| Crystal | Symmetry | Case | Theory | Remark | Result |
|---|---|---|---|---|---|
| Cd<sub>2</sub>SSe | #160 | neutral O interstitial, 48-atom cell, from the pure elements | r²SCAN+D3(BJ)-ATM | - | defect formation energy 0.00 eV |
| FeAl<sub>6</sub> | #63 | Mn on the Fe site, 1 in 4 | HSE06 | - | average DOS within approximately ±0.4 eV of the Fermi level 0.236 states/eV per atom |
| MgTi<sub>5</sub> | #187 | - | r²SCAN | - | cell parameter a 2.955 Å; unit-cell edge length c 14.29 Å; crystal density 4.051 g/cm^3; average nearest-neighbor distance 2.842 Å; separation of the closest pair of atoms 2.801 Å |
| InAl<sub>2</sub>NAs<sub>2</sub> (11-20) surface | #156 | 5.8 Å film | HSE06 | - | calculated energy gap 1.46 eV |
| Al<sub>10</sub>AsP<sub>7</sub>Sb<sub>2</sub> | #6 | - | GFN1-xTB (tight binding) | doubtful: it includes the strain energy of another functional's geometry | enthalpy of mixing ΔH<sub>mix</sub> from the R-3m end members Al<sub>5</sub>As<sub>4</sub>Sb and Al<sub>5</sub>P<sub>4</sub>Sb -26.56 meV per atom |
| fluorite-type NiSi<sub>2</sub> | - | Pt on the Si site, 1 in 32 | optB88-vdW | doubtful: it includes the strain energy of another functional's geometry | substitution energy -1.59 eV |
| rocksalt YbP | - | neutral H interstitial, 32-atom cell | r²SCAN | doubtful | average DOS within approximately ±0.4 eV of the Fermi level 4.831 states/eV per atom |
| Cs<sub>2</sub>Pb<sub>2</sub>STe<sub>2</sub> (010) surface | #12 | 5.2 Å film | HSE06 | - | average nearest-neighbor distance 2.944 Å; extent of the slab's atomic coordinates along the surface normal 3.878 Å; separation of the closest pair of atoms 2.689 Å |
| Zr<sub>5</sub>RuFe<sub>4</sub> | #123 | - | HSE06 | - | net spin moment 0.34 μ_B/atom |
| LuBiO<sub>2</sub> (11-20) surface | #166 | 6.8 Å film | HSEsol | - | calculated energy gap 0.34 eV |
| Ta<sub>5</sub>Ru<sub>6</sub>Pt (001) surface | #71 | 19.0 Å film | r²SCAN | - | average DOS within approximately ±0.2 eV of the Fermi level 0.566 states/eV per atom |
| Ba<sub>2</sub>CaAlGaP<sub>4</sub> | #8 | - | PET-OMat-S+D3(BJ) (machine-learned potential) | - | isotropic aggregate V<sub>S</sub> 2.713 km s⁻¹; elastic Debye temperature θ<sub>D</sub> 309.6 K |
| Ti<sub>2</sub>Si | #140 | - | SCAN+rVV10 | doubtful: it includes the strain energy of another functional's geometry | heat of formation -0.72 eV/atom |
| Cs2GeBr4ClI | I4mm | - | HSE06 | - | calculated energy gap 1.79 eV |
| FeTi2Si2 | P4/mbm | - | HISS | - | net spin moment 0.39 μ_B/atom |
| Pd<sub>5</sub>CuIn<sub>2</sub> | #55 | neutral missing Pd atom (site 3 of 3), 32-atom cell | HSEsol | - | average DOS within approximately ±0.4 eV of the Fermi level 0.244 states/eV per atom |